DFT results

Crystal & Symmetry & Functional & Result \\
\hline
K4IBr3 & Pm-3m & r2SCAN+rVV10 & formation energy from the elements -1.9 eV atom⁻¹ \\
triclinic MgIn$_2$(BO$_3$)$_2$ & P-1, #2 & DFT (r2SCAN) & atomic volume 12 Å3/atom \\
monoclinic CaMg$_3$Ga & P2$_1$/m, #11 & DFT (r2SCAN) & density of electronic states at ε$_F$ 0.43 per eV per atom \\
HfNbMo6 & Amm2 & DFT (r2SCAN) & N(E$_F$) including spin-orbit coupling 0.54 per eV per atom \\
trigonal CsHgScBr$_6$ & P312, #149 & r2SCAN+rVV10 & convex hull distance ΔE$_{hull}$ 71 meV atom⁻¹; E$_{coh}$ per atom 3.10 eV atom⁻¹; volumetric mass density 4.13 g/cm³; heat of formation with spin-orbit effects included -1.472 eV atom⁻¹ \\
monoclinic SrSc$_2$Si$_3$O$_{10}$ & P2$_1$/m, #11 & DFT (r2SCAN) & modulus of the scandium nuclear quadrupole coupling e²Qq/h 18.9 MHz; highest ν$_{NQR}$(Sc) 3.82 MHz \\
monoclinic KSi$_2$O$_4$(OH) & C2/m, #12 & DFT (r2SCAN) & formation energy from the elements -2.6 eV atom⁻¹ \\
hexagonal BaZnOSe & P6$_3$mc, #186 & r2SCAN + spin-orbit coupling & valence-band spin splitting 0.00 meV; SOC-induced conduction-band spin splitting 0.00 meV; conduction-band spin-splitting constant α 0.16 eV Å \\